First-principles data

* vertical PtSe2/ZrSe3 heterostructure of monolayers: r2SCAN+rVV10 with HSE06 band edges conduction band step from ZrSe3 to PtSe2 0.488 eV
* vertical GaTe/W0.25Mo0.75S2 heterostructure of monolayers: r2SCAN+rVV10 with HSE06 band edges conduction band step from W0.25Mo0.75S2 to GaTe 0.542 eV
* Mo0.5W0.5Te2 on MoSeS: r2SCAN+rVV10 with HSE06 band edges conduction band step from MoSeS to Mo0.5W0.5Te2 0.630 eV
* vertical Sb2Te2Se/InSe heterostructure of monolayers: r2SCAN+rVV10 with HSE06 band edges conduction band step from InSe to Sb2Te2Se -0.411 eV
* vertical WSe2/MoSe2 heterostructure of monolayers: r2SCAN+rVV10 with HSE06 band edges conduction band step from MoSe2 to WSe2 0.276 eV
* vertical MoSeS/W0.25Mo0.75S2 heterostructure of monolayers: r2SCAN+rVV10 with HSE06 band edges conduction band step from W0.25Mo0.75S2 to MoSeS -0.257 eV
* vertical MgAl2Se4/MoTe2 heterostructure of monolayers: r2SCAN+rVV10 with HSE06 band edges conduction band step from MoTe2 to MgAl2Se4 0.425 eV
* vertical BiOI/SnSe2 heterostructure of monolayers: r2SCAN+rVV10 with HSE06 band edges conduction band step from SnSe2 to BiOI 0.253 eV